Simulation summary

| formula | case | method | remark | result |
|---|---|---|---|---|
| bare Ru(0001) | surface Ru atom (bonded to 9 Ru, and to F of the adsorbate; level with the adsorbate-free surface's top heavy atom; one of 3 alike) beside intact adsorbed TaF5, coverage 0.99 per nm² | RPBE ΔSCF on r2SCAN+rVV10 geometries | its lab check passed, but had no case like this | Ru 3d5/2 core-level binding energy relative to E_F (calibrated against one experimental peak) 279.80 eV; ΔBE(Ru 3d5/2) vs. the substrate peak -0.20 eV |
| pristine RuAl(110) | surface Ru atom (bonded to 6 Al and 4 Ru, and to C of the adsorbate; 0.1 Å above the adsorbate-free surface's top heavy atom; one of 2 alike) beside intact adsorbed CH3, areal coverage of 1.00 per square nanometer | r2SCAN ΔSCF on r2SCAN+rVV10 geometries | its lab check passed, but had no case like this; its calibration, in a metal, may not carry over | Ru 3d5/2 core-level binding energy relative to E_F (calibrated against one experimental peak) 278.76 eV |
| amorphous SiO2 with 4.1 OH per nm² | Ru atom (in a molecule with no bond to the surface; bonded to 7 C) of intact adsorbed tricarbonyl(1,3-cyclohexadiene)ruthenium, coverage 0.69 per nm² | r2SCAN ΔSCF on r2SCAN+rVV10 geometries | its lab check passed, but had no case like this; one small patch, and a learned potential made the glass; the surface is metastable, as it has a lower form; its calibration, in a metal, may not carry over; less sure for a transition metal in a compound | Ru 3d5/2 binding energy (referenced to the vacuum level of the adsorbate-free surface, calibrated to one measured line) 287.14 eV |